{"compound": "TiMnRh₂", "space_group": "P4/mmm", "method": "DFT-r2SCAN", "density ρ [g/cc]": 8.94, "ΔE vs. competing phases [meV atom⁻¹]": 20, "cohesion energy [eV per atom]": 5.43, "density of states at the Fermi level [per eV per atom]": 0.24}
{"compound": "LiIr₃", "space_group": "P6₃/mmc", "method": "DFT-r2SCAN", "density ρ [g/cc]": 17.97, "cohesion energy [eV per atom]": 5.71, "density of states at the Fermi level [per eV per atom]": 0.90}
{"compound": "KCu₂H₃O₂(SeO₄)₂", "space_group": "C2/m", "method": "DFT-r2SCAN", "density ρ [g/cc]": 3.95, "ΔE vs. competing phases [meV atom⁻¹]": -16, "cohesion energy [eV per atom]": 3.71}
{"compound": "LiAl(CO₃)₂", "space_group": "P3̄1c", "method": "DFT-r2SCAN", "density ρ [g/cc]": 2.88, "cohesion energy [eV per atom]": 5.83}
{"compound": "TlNO₂ (thallium nitrite)", "space_group": "P3₁21", "method": "DFT-PBEsol", "density ρ [g/cc]": 6.50, "expt.": "TlNO2 (Pm-3m): density = 5.7 g/cm³ (298 K)"}
{"compound": "Fe3Ni3H2", "space_group": "Cmmm", "method": "DFT-r2SCAN", "density ρ [g/cc]": 8.02, "ΔE vs. competing phases [meV atom⁻¹]": 54, "cohesion energy [eV per atom]": 4.10, "density of states at the Fermi level [per eV per atom]": 0.40}
{"compound": "Rb₂NbCl₆", "space_group": "I4/mmm", "method": "r2SCAN+rVV10", "density ρ [g/cc]": 3.20, "ΔE vs. competing phases [meV atom⁻¹]": -52, "cohesion energy [eV per atom]": 3.82}
{"compound": "CaSiN₂ (calcium silicon nitride)", "space_group": "I4̄2d", "method": "DFT-PBE", "density ρ [g/cc]": 3.26, "ΔE vs. competing phases [meV atom⁻¹]": -41, "cohesion energy [eV per atom]": 5.46}
{"compound": "Ho4OsCu3", "space_group": "Cm", "method": "DFT-r2SCAN", "density ρ [g/cc]": 10.34, "density of states at the Fermi level [per eV per atom]": 0.649}
{"compound": "Na₄Fe₃SbO₈", "space_group": "P4₃2₁2", "method": "r2SCAN+U", "density ρ [g/cc]": 4.76, "ΔE vs. competing phases [meV atom⁻¹]": 21}
{"compound": "Y₂FeSi₂", "space_group": "C2/m", "method": "DFT-r2SCAN", "density ρ [g/cc]": 4.94, "ΔE vs. competing phases [meV atom⁻¹]": 25, "cohesion energy [eV per atom]": 5.14, "density of states at the Fermi level [per eV per atom]": 0.37}
{"compound": "alpha-iron(II) molybdate", "space_group": "C2/m", "method": "r2SCAN+U", "density ρ [g/cc]": 4.62, "ΔE vs. competing phases [meV atom⁻¹]": 23, "expt.": "density = 4.368 g/cm³ (β (MnMoO4 type, monoclinic), X-ray density)"}
{"compound": "ordered YAs₀.₂₅P₀.₇₅", "space_group": "R3̄m", "method": "DFT-r2SCAN", "density ρ [g/cc]": 4.65, "ΔE vs. competing phases [meV atom⁻¹]": 3, "cohesion energy [eV per atom]": 5.54, "density of states at the Fermi level [per eV per atom]": 0.08}
{"compound": "Pb₂CdF₆", "space_group": "P2₁/c", "method": "DFT-PBE", "density ρ [g/cc]": 6.93, "ΔE vs. competing phases [meV atom⁻¹]": 12, "cohesion energy [eV per atom]": 3.80}
{"compound": "Mn₂FePt", "space_group": "Immm", "method": "DFT-r2SCAN", "density ρ [g/cc]": 10.88, "cohesion energy [eV per atom]": 4.52, "density of states at the Fermi level [per eV per atom]": 0.697}
{"compound": "HfTaRu₂Sb₂", "space_group": "I4̄2d", "method": "DFT-PBE", "density ρ [g/cc]": 10.93, "ΔE vs. competing phases [meV atom⁻¹]": 26, "cohesion energy [eV per atom]": 6.00, "density of states at the Fermi level [per eV per atom]": 1.10}